Simulation summary

WC predicts that the (10-10) surface of SrAu2In [P63/mmc] (4.1 Å film) has a D(E) averaged from about 0.2 eV below to about 0.2 eV above E_F of 0.467 states/eV per atom.

BEEF-vdW predicts that the (10-11) surface plane of Y-Rh-Au compound Y4Rh2Au [R-3m] (8.2 Å film) has a D(E) averaged from about 0.2 eV below to about 0.2 eV above E_F of 0.933 states/eV per atom.

LDA gives the (010) surface plane of Cd5HgO6 (cadmium mercury oxide) [C2/m] (15.0 Å film) a D(E) averaged from about 0.2 eV below to about 0.2 eV above E_F of 0.176 states/eV per atom.

r2SCAN+SOC predicts that the (100) surface plane of Ti-Pt-Pd compound Ti2Pt2Pd [P4/mbm] (14.6 Å film) has a D(E) averaged from about 0.2 eV below to about 0.2 eV above E_F of 0.800 states/eV per atom.

PBEsol gives ScZrCoSi2 (scandium zirconium cobalt silicide) [C2/m] a D(E) averaged from about 0.2 eV below to about 0.2 eV above E_F of 0.553 states/eV per atom, an isotropic shear modulus μ (Hill approximation) of 98.48 GPa, a Hill Young's modulus E_H of 242.7 GPa, a VRH Poisson's ratio of 0.232, an aggregate compressional wave velocity V_P of 7.246 km/s and a speed of sound (shear waves, polycrystal) of 4.280 km/s.

PBEsol predicts that the (100) surface of BaPdGeSi2 [I4mm] (8.8 Å film) (remark: doubtful) has a D(E) averaged from about 0.2 eV below to about 0.2 eV above E_F of 0.393 states/eV per atom.

SOGGA gives the (100) surface of SrAg2GaSi [I4mm] (6.7 Å film) a D(E) averaged from about 0.2 eV below to about 0.2 eV above E_F of 0.571 states/eV per atom.

HSE06 gives a (110) film of TaPt (about 9 Å thick ({11-22} on the underlying hexagonal axes)) a D(E) averaged from about 0.2 eV below to about 0.2 eV above E_F of 0.517 states/eV per atom.